r2SCAN+rVV10 predicts that a surface Mo atom (bonded to 2 O and 10 Mo, and to F of the adsorbate; 1.1 Å below the adsorbate-free surface's top heavy atom) beside reacted ClF3 (split into Cl (on Mo) and 3 × F (on Mo)) on half-monolayer (2×1) phase of O in triply coordinated sites on Mo(110) (adsorption density 0.89 nm⁻²) (remark: other products may be lower) has a d_min(Mo–O) of 2.01 Å, a Mo-O bond length (max) of 2.04 Å, a smallest bonded Mo–Mo distance of 2.67 Å, a d_max(Mo–Mo) of 3.26 Å and a substrate–adsorbate bond distance d(Mo–F) of 2.32 Å.